r2SCAN-D4/SMD//B3LYP-D4 gives the aqueous oxidation of the Si-Ge bond of SiH(GeH3)(OH)-GeH3 (a cluster model of SiGe) by HO2⁻ (3 further explicit waters, etchant at 1 mol/L, multistep oxidation) (remark: this method missed its lab check; ωB97M-V's barriers for Ge and SiGe are far above those from measured etch rates) a Gibbs free energy of activation ΔG‡ at 25 °C for the greatest climb from the reactants or any previously reached minimum of 37.6 kJ mol⁻¹ and a log10 of the reaction rate per bond in 1/s from the Eyring equation at 25 °C with 1 M etchant of 6.2.

ωB97M-V/SMD//B3LYP-D4 gives the aqueous cleavage of the Ge-S bond of Ge(OH)3-SGeH3 (a cluster model of sulfur-passivated germanium) by H3PO4 (explicit solvation by 3 further H2O, 1 mol dm⁻³ etchant, by an associative mechanism) (remark: this method missed its lab check) a Gibbs free energy of activation ΔG‡ at 25 °C for the greatest climb from the reactants or any previously reached minimum of 85.2 kJ mol⁻¹, a log10 of the reaction rate per bond in 1/s from the Eyring equation at 25 °C with 1 M etchant of -2.1 and an Eyring log(k2/M⁻¹ s⁻¹) per bond at 25 °C and infinite dilution of -2.1.

r2SCAN-D4/SMD//B3LYP-D4 gives H2PO4⁻-assisted hydrolysis of the Si–N bond in Si(NHSiH3)3-NH2 (a silicon nitride cluster model) in aqueous solution (3 additional explicit water molecules, 1 M etchant, associative pathway, not the lowest path found) (remark: this method missed its lab check; ωB97M-V's Si-N barriers are far below those from measured etch rates) a Gibbs free energy of activation ΔG‡ at 25 °C for the greatest climb from the reactants or any previously reached minimum of 63.1 kJ mol⁻¹.

ωB97M-V/SMD//B3LYP-D4 gives the aqueous oxidation of the Si-H bond of SiH(SiH3)2-H (a cluster model of silicon) by HO2⁻ (1 further explicit water, etchant at 1 mol/L, multistep oxidation) (remark: this method missed its lab check; probably too high, as this functional overestimates saddles with a long O-O bond; with so few waters the separated reactants lie too high, so the etchant seems too reactive) a Gibbs free energy of activation ΔG‡ at 25 °C for the greatest climb from the reactants or any previously reached minimum of 72.4 kJ mol⁻¹, a log10 of the reaction rate per bond in 1/s from the Eyring equation at 25 °C with 1 M etchant of 0.1 and an Eyring log(k2/M⁻¹ s⁻¹) per bond at 25 °C and infinite dilution of 0.1.

r2SCAN-D4/SMD//B3LYP-D4 gives the aqueous cleavage of the Si-Sb bond of SiH2(OH)-SbH2 (a cluster model of antimony-doped silicon) by HF2⁻ (3 further explicit waters, etchant at 1 mol/L, associative path) (remark: this method missed its lab check; the vibrations don't confirm a saddle) a Gibbs free energy of activation ΔG‡ at 25 °C for the greatest climb from the reactants or any previously reached minimum of 46.3 kJ mol⁻¹ and a log10 of the reaction rate per bond in 1/s from the Eyring equation at 25 °C with 1 M etchant of 4.7.

PBE0-D3(BJ)/SMD//B3LYP-D4 gives NH3-promoted Si–O hydrolysis in water of Si(OSiH3)2(CH3)-OSiH3 (a cluster model of low-k organosilicate glass) (explicit solvation by 3 further H2O, 1 mol dm⁻³ etchant, by an associative mechanism) (remark: this method missed its lab check) a Gibbs free energy of activation ΔG‡ at 25 °C for the greatest climb from the reactants or any previously reached minimum of 75.1 kJ mol⁻¹ and a log10 of the reaction rate per bond in 1/s from the Eyring equation at 25 °C with 1 M etchant of -0.4.

ωB97M-V/C-PCM//B3LYP-D4 predicts that the aqueous cleavage of the Sn-O bond of Sn(OH)3-OGa(OH)2(H2O) (a cluster model of an oxide of In, Ga, Zn or Sn, such as IGZO or ITO) by HCl (microsolvated by 3 additional H2O, c(preassociated etchant) = 1 mol/L, entering ligand first adds to the metal center) (remark: this method missed its lab check; the metal has fewer neighbors than in many solids, so may react far more easily than its film; the metal may hold too few waters; ωB97M-V's barriers on metals are below measured ones; forms with a further bridge, which can be much lower, were left out) has a Gibbs free energy of activation ΔG‡ at 25 °C for the greatest climb from the reactants or any previously reached minimum of 58.9 kJ mol⁻¹ and a log10 of the pseudo-first-order Eyring rate constant per bond in s⁻¹ at 25 °C and 1 mol/L preassociated etchant of 2.5.

DLPNO-CCSD(T)/CBS//B3LYP-D4 plus ωB97M-V/SMD solvation gives the aqueous cleavage of the Ga-As bond of Ga(OH)2(H2O)-AsH2 (a cluster model of GaAs) by water (3 further explicit waters, in pure water, hydrolysis) (remark: this method missed its lab check; rough, as its top isn't a saddle; the metal has fewer neighbors than in many solids, so may react far more easily than its film; the metal may hold too few waters; ωB97M-V's barriers on metals are below measured ones) a Gibbs free energy of activation ΔG‡ at 25 °C for the greatest climb from the reactants or any previously reached minimum of 90.1 kJ mol⁻¹ and a lg(k/s⁻¹) per bond from Eyring theory in pure H2O at 25 °C of -3.0.